Simulation summary

## Ag2BeSiS4 (space group I-4), (112) surface
band alignment in G0W0 (on r2SCAN's bands) results
remark: from the mean of two faces 0.5 eV apart; a learned potential puts a cut that couldn't be used 0.10 J/m² lower
quasiparticle ionisation energy (IE) from G_0W_0: 7.23 eV
electron affinity χ at the G_0W_0 level: 3.62 eV

## pyrochlore yttrium pyrogermanate (110)
band alignment in G0W0 (on r2SCAN's bands) results
quasiparticle ionisation energy (IE) from G_0W_0: 7.17 eV
electron affinity χ at the G_0W_0 level: 1.23 eV